r2SCAN+rVV10 run on CaMgSi₂O₆ in non-crystalline form, one N2 molecule, guest stationary in the most stable position of one cell, its centre 2.09 Å from the nearest atom of the empty glass, nearest guest–host pair N–O at 2.60 Å (remark: a learned potential made the glass; bonds of the glass change) finished: overall charge on the molecule by Bader partitioning = -0.05 e, intramolecular bond distance = 1.115 Å, displacement of the most displaced atom of the amorphous host = 0.82 Å, ΔE_strain of the amorphous host = 0.33 eV
r2SCAN+rVV10 run on amorphous TiSi2O6, one triplet O2 molecule, at one cell's lowest site, centred 3.2 Å from the nearest atom of the undisturbed glass, closest contact O to Ti 2.95 Å, at rest (remark: a learned potential made the glass; bonds of the glass change; the search can miss sites where the gas takes an electron or reacts) finished: overall charge on the molecule by Bader partitioning = -0.02 e, spin moment on the molecule normalized to the free-molecule value = 0.99, intramolecular bond distance = 1.224 Å, displacement of the most displaced atom of the amorphous host = 0.71 Å, ΔE_strain of the amorphous host = 0.02 eV